supported Cu4 cluster on low-cristobalite SiO2(101) covered with OSiMe3 at 2.4 groups/nm² and OH at 2.4 groups/nm², best structure from the search, no reaction with the substrate by HSE06+D3(BJ)//r2SCAN+rVV10 (remark: the same calculation in r2SCAN+rVV10 missed its lab check; may include a change of the surface itself; an atom lies within the surface) -> cluster binding energy per atom with respect to atoms in vacuum (> 0 if bound) 1.79 eV, fragmentation energy, N → 2 + 2 atoms, both fragments adsorbed 0.81 eV
2-atom Rh cluster on chlorinated monoclinic HfO2(-111), with 2.3 terminal Cl and 6.9 bridging Cl per nm², lowest-energy structure found, surface reactions included by HSE06+D3(BJ)//r2SCAN+rVV10 (remark: the same calculation in r2SCAN+rVV10 missed its lab check; an atom lies within the surface; it reacts with the surface, and a lower structure may well be missing) -> cluster binding energy per atom with respect to atoms in vacuum (> 0 if bound) 3.37 eV
Sn_2 cluster on α-Al2O3(0001) hydroxylated with 15.3 bridging OH per nm², best structure from the search, no reaction with the substrate by rev-vdW-DF2 (remark: the same calculation in r2SCAN+rVV10 missed its lab check; the program warned about an electronic state) -> cluster binding energy per atom with respect to atoms in vacuum (> 0 if bound) 2.08 eV
a 2-atom Ni cluster on bare GaN(10-10), lowest form found, unreacted with the surface by rev-vdW-DF2 (remark: the same calculation in r2SCAN+rVV10 missed its lab check; the program warned about an electronic state) -> cluster binding energy per atom with respect to atoms in vacuum (> 0 if bound) 3.50 eV
Sn_5 cluster on the clean TiN(100) surface, best structure from the search, no reaction with the substrate by PBEsol (remark: the same calculation in r2SCAN+rVV10 missed its lab check; a larger cell may hold a lower, longer shape; the program warned about an electronic state) -> cluster binding energy per atom with respect to atoms in vacuum (> 0 if bound) 3.32 eV
a 6-atom Ni cluster on monolayer WS2, lowest form found, unreacted with the surface by rev-vdW-DF2 (remark: the same calculation in r2SCAN+rVV10 missed its lab check; the program warned about an electronic state) -> cluster binding energy per atom with respect to atoms in vacuum (> 0 if bound) 3.32 eV
Au 6-mer on Si(111) with a complete CH3 termination of one CH3 on every top Si atom, best structure from the search, no reaction with the substrate by HSE06+D3(BJ)//r2SCAN+rVV10 (remark: the same calculation in r2SCAN+rVV10 missed its lab check) -> cluster binding energy per atom with respect to atoms in vacuum (> 0 if bound) 2.05 eV, fragmentation energy, N → 4 + 2 atoms, both fragments adsorbed 2.46 eV
a 4-atom Co cluster on Pt(111), lowest form found, unreacted with the surface by r2SCAN+rVV10 (remark: this method missed its lab check; the program warned about an electronic state) -> cluster binding energy per atom with respect to atoms in vacuum (> 0 if bound) 4.35 eV, fragmentation energy, N → 2 + 2 atoms, both fragments adsorbed 0.77 eV
Pt_5 cluster on the clean MgO(100) surface, best structure from the search, no reaction with the substrate by rev-vdW-DF2 (remark: the same calculation in r2SCAN+rVV10 missed its lab check; the program warned about an electronic state) -> cluster binding energy per atom with respect to atoms in vacuum (> 0 if bound) 4.01 eV
tin cluster (n = 5) on a graphene support, best structure from the search, no reaction with the substrate by rev-vdW-DF2 (remark: the same calculation in r2SCAN+rVV10 missed its lab check; the program warned about an electronic state) -> cluster binding energy per atom with respect to atoms in vacuum (> 0 if bound) 2.58 eV
a 4-atom Al cluster on bare β-Si3N4(0001), lowest form found, unreacted with the surface by HSE06+D3(BJ)//r2SCAN+rVV10 (remark: the same calculation in r2SCAN+rVV10 missed its lab check; the surface is metastable, as it has a lower form) -> cluster binding energy per atom with respect to atoms in vacuum (> 0 if bound) 4.54 eV, fragmentation energy, N → 2 + 2 atoms, both fragments adsorbed 0.42 eV
a 2-atom Pt cluster on a free monolayer of MoS2, with one top S in 16 missing, lowest form found, unreacted with the surface by HSE06+D3(BJ)//r2SCAN+rVV10 (remark: the same calculation in r2SCAN+rVV10 missed its lab check; a much lower form may have been missed; the flat form isn't level) -> cluster binding energy per atom with respect to atoms in vacuum (> 0 if bound) 4.55 eV
5-atom tin nucleus on the surface of monolayer WSe2, best structure from the search, no reaction with the substrate by PBEsol (remark: the same calculation in r2SCAN+rVV10 missed its lab check; the program warned about an electronic state; a cluster changed between flat and heaped in this method) -> cluster binding energy per atom with respect to atoms in vacuum (> 0 if bound) 2.81 eV
a 2-atom Sn cluster on bare AlN(10-10), lowest form found, unreacted with the surface by PBEsol (remark: the same calculation in r2SCAN+rVV10 missed its lab check; the program warned about an electronic state) -> cluster binding energy per atom with respect to atoms in vacuum (> 0 if bound) 3.24 eV
5-atom Mn cluster on bare distorted cubic TaN(100), best structure from the search, no reaction with the substrate by RPBE (remark: the same calculation in r2SCAN+rVV10 missed its lab check; a soft, vacancy-free slab, unlike the real crystal) -> cluster binding energy per atom with respect to atoms in vacuum (> 0 if bound) 2.32 eV
cluster of 3 Pt atoms on adsorbate-free Ge(100) in the p(2×2) buckled-dimer reconstruction, lowest-energy structure found, surface reactions included by PBEsol (remark: the same calculation in r2SCAN+rVV10 missed its lab check; an atom lies within the surface; it reacts with the surface, and a lower structure may well be missing; the program warned about an electronic state) -> cluster binding energy per atom with respect to atoms in vacuum (> 0 if bound) 6.36 eV